DFT results

* rhombohedral ordered Sc0.4In0.4Al0.2N (R-3m, rhombohedral), R-3m-type order, 25% pairs of dissimilar atoms: DFT-HSE06 (remark: doubtful: it includes the strain energy of another functional's geometry) E_rel (reference: R-3m ordering, 0% unlike pairs) 9.208 meV per atom
* rhombohedral Pb2Cd2SnSe5 (R3m, rhombohedral), R3m-type order, 25% pairs of dissimilar atoms: DFT-r2SCAN (remark: doubtful) E_rel (reference: R-3m ordering, 0% unlike pairs) -3.870 meV per atom